Computed values

DFT-PBEsol gives Fe2Pt3Ni (space group P4/mmm, tetragonal) a lowest zone-center optical phonon frequency (negative if imaginary) of 68.47 cm-1. HSEsol gives the (001) surface plane of K2MgH4 (space group I4/mmm, tetragonal) (6.7 Å film) an electron affinity of 0.63 eV. DFT-HSE06 predicts that Co2Cu5 (space group Immm, orthorhombic) has a magnetic moment of 0.61 Bohr magnetons per atom. v2-sregTM gives neutral Se_i in Ti4C2AsSe (space group P-6m2, hexagonal) (32-atom cell) an electronic density of states near the Fermi level (within about 0.4 eV) of 0.384 states/eV per atom. r²SCAN+SOC predicts that CaLaAl2Si2 (space group C2/m, monoclinic) has a V/N of 22.8 A^3/atom. DFT-PBEsol predicts that neutral Ru_i in Fr2KRuF6 (space group Fm-3m, cubic) (30-atom cell, from the pure elements) has a ΔE_f of 6.58 eV. DFT-r2SCAN predicts that ZrTiTe3 (space group P21/m) has an E_form of -0.96 eV/atom. PBEsol+DMFT gives Co5Ag3 (space group Cmmm, orthorhombic) a long-time d-shell moment in the paramagnet (maximum over sites) of 1.514 Bohr magnetons, a largest instantaneous d-shell moment m_inst of 1.818 Bohr magnetons and a ratio of the quasiparticle effective mass to the band mass of 5.470.